First-principles data

1. interstitial H in a non-crystalline In-Ga-Zn mixed oxide (In:Ga:Zn = 3:1:2 by moles of metal), one H–Ga bond (1.56 Å) and one H–Zn bond (2.13 Å), first O neighbour of H at 2.59 Å, defect in the -1 charge state: r²SCAN (remark: a learned potential made the glass; this method's wavenumbers just missed their lab check) highest harmonic wavenumber of H 1897 cm⁻¹, net Bader charge of H -0.39 e
2. a-InGaZnO4 (cooled at 3 K/ps) with interstitial H, one H–Ga bond (1.64 Å) and one H–Zn bond (1.84 Å), first O neighbour of H at 2.45 Å, defect in the -1 charge state: r²SCAN (remark: a learned potential made the glass; this method's wavenumbers just missed their lab check) highest harmonic wavenumber of H 1643 cm⁻¹, net Bader charge of H -0.48 e